Computed values

amorphous In-Ga-Zn oxide (In:Ga:Zn = 3:2:1), H atom (neighbours Ga at 1.75 Å (which has 4 O), In at 2.16 Å (5 O), In at 2.36 Å (5 O); nearest O at 2.44 and 2.57 Å) at an O vacancy holding one H (charge +1; as H on metal; the missing O was bonded to 2 In and 1 Ga; nearest metals Ga at 1.8 Å, In at 2.2 Å, In at 2.3 Å, In at 3.6 Å and Ga at 3.7 Å) by HSE06 on r2SCAN geometries (remark: such values missed their lab check, which had only other elements; a learned potential made the glass) -> ²H quadrupole coupling constant C_Q -0.036 MHz, quadrupolar asymmetry 0.87
Ag-doped Σ9 (114)[1-10] symmetric tilt grain boundary in fcc Cu, Cu-site substitution, solute areal density 0.92 nm⁻² by r²SCAN (remark: a lower structure may exist) -> shortest Ag–Cu interatomic distance 2.60 Å, Bader partial charge on the Ag solute -0.11 e, segregation-induced normal expansion of the grain boundary, relative to the undecorated boundary 0.04 Å
orthorhombic HfO$_2$ (hafnium oxide) (Pca2$_1$, no. 29), F–Mg defect pair (FO–MgHf), charge 0, spin 1/2, on the O site with 3 Hf at a mean 2.10 Å, about C1 symmetry, nucleus: Hf with 7 O at 2.02 to 2.27 Å, 2.27 Å from the atom with the most spin by DD-PBE0 on HSE06 geometries (remark: this charge is never the stable one; the electron may be partly the host's own; the isotropic part lacks core polarization) -> isotropic hyperfine coupling constant of ¹⁷⁷Hf -14.2 MHz, ¹⁷⁷Hf dipolar HFC A$_{dip}$ (A∥ = A$_{iso}$ + 2A_dip) -0.53 MHz
SrO-terminated tetragonal SrTiO$_3$(001), hydroxylated and reconstructed, with bridging OH (two Sr each) and lattice OH, plus 3.3 adsorbed HF per nm², A = 1.21 nm² per surface cell by r2SCAN+rVV10 -> initial mean Bader charge of surface Sr later bonded to 2 added F 1.63 e, ⟨q$_{Bader}$⟩ after modification, surface Sr coordinated by 2 added F 1.64 e, d$_{bb}$(Sr–O), mean over intact back bonds, before modification, surface Sr bonded to 2 added F 2.601 Å, mean d(Sr–O) of intact back bonds, post-modification, surface Sr with 2 added F 2.697 Å
SiC (P63mc), 6H polytype, in tension along [0001], other stresses relaxed by RPBE (remark: not checked against measurements) -> ε$_{eng}$ at peak tensile stress 15 %
amorphous In-Ga-Zn oxide (In:Ga:Zn = 2:1:3), O atom (bonded to 2 Ga and 1 Zn; 3.97 Å from the defect) at an O vacancy holding one H (charge +1; as H on metal; the missing O was bonded to 1 Ga and 3 Zn; nearest metals Zn at 1.8 Å, Zn at 2.0 Å, Zn at 2.3 Å, Ga at 2.9 Å and Zn at 3.4 Å) by HSE06 on r2SCAN geometries (remark: such values missed their lab check; a learned potential made the glass) -> electric quadrupole coupling constant C_Q of the O-17 nucleus 5.06 MHz
1T-HfS$_2$, Pt in an interstitial position (Pt$_\text{i}$) by HSE (remark: a lower state may be missing; a further charge may be stable; a charge may not be stable; this method missed its lab check) -> highest stable charge state 4 e
Mo_Al substitutional defect at the Σ3 (112)[1-10] symmetric tilt GB in Al$_3$Sc (L1_2), Al-site substitution at the site of greatest compression, GB area per solute 1.64 nm² by r²SCAN (remark: not checked against measurements) -> segregation energy E$_{seg}$ (zero: solute substituting in bulk Al$_3$Sc, negative: bound) -0.06 eV